DFT results

[r2SCAN] orthorhombic PtPd14Te (space group Amm2, orthorhombic): Te 5p orbital occupancy per atom = 3.6, occupied Te 5p band centre relative to EF = -5.89 eV
[r2SCAN] orthorhombic Pd4Mg9Y11 (space group Cmmm, orthorhombic): Y 4d orbital occupancy per atom = 2.3, occupied Y 4d band centre relative to EF = -1.43 eV, Pd 4d orbital occupancy per atom = 9.3, occupied Pd 4d band centre relative to EF = -3.55 eV
[r2SCAN] orthorhombic HfInAgS4 (space group Imma, orthorhombic): Ag 4d orbital occupancy per atom = 9.8, VBM-referenced center of mass of the occupied Ag 4d partial DOS = -2.89 eV, In 5s orbital occupancy per atom = 0.9, VBM-referenced center of mass of the occupied In 5s partial DOS = -6.31 eV, In 5p orbital occupancy per atom = 1.5, Hf 5d orbital occupancy per atom = 2.5
[r2SCAN] tetragonal Ga2IrRhBa (space group P4/nmm, tetragonal): Ba 5p orbital occupancy per atom = 5.9, occupied Ba 5p band centre relative to EF = -13.03 eV, Rh 4d orbital occupancy per atom = 8.5, occupied Rh 4d band centre relative to EF = -2.16 eV, Ir 5d orbital occupancy per atom = 8.3, occupied Ir 5d band centre relative to EF = -2.28 eV
[r2SCAN] ThGa (space group Pnma): Th 6d orbital occupancy per atom = 2.8, occupied Th 6d band centre relative to EF = -1.66 eV, Th 5f orbital occupancy per atom = 0.4, occupied Th 5f band centre relative to EF = -1.18 eV, Ga 4s orbital occupancy per atom = 1.0, occupied Ga 4s band centre relative to EF = -6.23 eV
[r2SCAN] monoclinic TiAgTeO6 (space group C2/c, monoclinic): Te 5p orbital occupancy per atom = 1.2, VBM-referenced center of mass of the occupied Te 5p partial DOS = -5.84 eV, O 2p orbital occupancy per atom = 4.9, VBM-referenced center of mass of the occupied O 2p partial DOS = -2.97 eV
[r2SCAN] NbRhGe (space group Pnma): Nb 4d orbital occupancy per atom = 4.2, occupied Nb 4d band centre relative to EF = -2.52 eV, Rh 4d orbital occupancy per atom = 8.3, occupied Rh 4d band centre relative to EF = -3.12 eV, Ge 4s orbital occupancy per atom = 1.3, occupied Ge 4s band centre relative to EF = -9.89 eV
[r2SCAN] tetragonal GaNi6Ge (space group P4/mmm, tetragonal): Ni 3d orbital occupancy per atom = 8.8, occupied Ni 3d band centre relative to EF = -2.02 eV, Ga 4s orbital occupancy per atom = 1.3, occupied Ga 4s band centre relative to EF = -7.44 eV, Ga 4p orbital occupancy per atom = 2.5, occupied Ga 4p band centre relative to EF = -4.38 eV
[r2SCAN] tetragonal Ga2Ir2NiCoTi2 (space group P-4m2, tetragonal): Ir 5d orbital occupancy per atom = 8.0, occupied Ir 5d band centre relative to EF = -3.60 eV, Ga 4s orbital occupancy per atom = 1.2, occupied Ga 4s band centre relative to EF = -8.03 eV, Ga 4p orbital occupancy per atom = 2.6, occupied Ga 4p band centre relative to EF = -4.21 eV
[r2SCAN] Ag6ZnIn2 (space group P42/mnm): In 5p orbital occupancy per atom = 2.8, occupied In 5p band centre relative to EF = -3.35 eV
[r2SCAN] monoclinic Zn3Ba2Si4 (space group C2/m, monoclinic): Ba 5p orbital occupancy per atom = 6.0, occupied Ba 5p band centre relative to EF = -13.65 eV, Zn 3d orbital occupancy per atom = 10, occupied Zn 3d band centre relative to EF = -7.76 eV, Si 3p orbital occupancy per atom = 3.7, occupied Si 3p band centre relative to EF = -3.20 eV
[r²SCAN+rVV10] orthorhombic Pa2In2Se5 (space group Cmce, orthorhombic): In 5s orbital occupancy per atom = 1.9, VBM-referenced center of mass of the occupied In 5s partial DOS = -3.71 eV, In 5p orbital occupancy per atom = 1.0, Pa 6d orbital occupancy per atom = 2.5, Pa 5f orbital occupancy per atom = 1.8, VBM-referenced center of mass of the occupied Pa 5f partial DOS = -1.46 eV
[r2SCAN] Ca3SeS2 (space group P-3m1): Se 4p orbital occupancy per atom = 5.4, VBM-referenced center of mass of the occupied Se 4p partial DOS = -1.34 eV, S 3p orbital occupancy per atom = 5.4, VBM-referenced center of mass of the occupied S 3p partial DOS = -1.72 eV
[r2SCAN] monoclinic NbTi3C (space group C2/m, monoclinic): Ti 3d orbital occupancy per atom = 2.8, occupied Ti 3d band centre relative to EF = -1.63 eV, Nb 4d orbital occupancy per atom = 4.6, occupied Nb 4d band centre relative to EF = -1.42 eV, C 2p orbital occupancy per atom = 3.4, occupied C 2p band centre relative to EF = -3.32 eV
[r2SCAN] monoclinic NiFeZr4As2 (space group Pm, monoclinic): Zr 4d orbital occupancy per atom = 3.1, occupied Zr 4d band centre relative to EF = -2.01 eV, Fe 3d orbital occupancy per atom = 6.8, occupied Fe 3d band centre relative to EF = -2.10 eV, Ni 3d orbital occupancy per atom = 8.8, occupied Ni 3d band centre relative to EF = -2.23 eV
[r²SCAN+U] monoclinic CoBaTeO6 (space group C2, monoclinic): Te 5p orbital occupancy per atom = 1.2, VBM-referenced center of mass of the occupied Te 5p partial DOS = -5.03 eV, O 2p orbital occupancy per atom = 5.0, VBM-referenced center of mass of the occupied O 2p partial DOS = -2.34 eV